DFT results

We ran r2SCAN+rVV10 on the etch step (*Ge)SiH2F + HF(g) → *GeH + SiH2F2(g) (HF breaking the last Si-Ge back bond) on H-Ge(111) surface with each top Ge atom singly terminated (1.25 nm² surface cell) and found that its Si-F distance at the transition state (a bond that the reaction forms) is 1.94 Å, its Ge-H distance at the transition state (a bond that the reaction forms) is 1.81 Å, its scissile F–H bond length in the transition structure is 1.24 Å, its scissile Si–Ge bond length in the transition structure is 2.69 Å and its TS imag. freq. (lower limit) is 939 cm^-1.
When the etch step (*N)(*O)2Si(NH2) + HF(g) → (*O)2SiF(NH2) + *NH (HF breaking the Si-N back bond) on amorphous Si2N2O surface with 1.7 NH2/nm², 3.4 OH/nm² and 3.4 NH/nm² (Si center, neighbors before reaction O (1.63 Å), O (1.64 Å), N (1.71 Å) and N (1.72 Å), scission of the 1.72 Å bond, 1.18 nm² cell) is calculated with r2SCAN+rVV10 (remark: one patch of a glass that a learned potential made; one site of one small amorphous model; the surface is metastable, as it has a lower form), the Si-F distance at the transition state (a bond that the reaction forms) is 2.10 Å, the N-H distance at the transition state (a bond that the reaction forms) is 1.28 Å, the scissile F–H bond length in the transition structure is 1.18 Å, the scissile Si–N bond length in the transition structure is 1.83 Å and the TS imag. freq. (lower limit) is 858 cm^-1.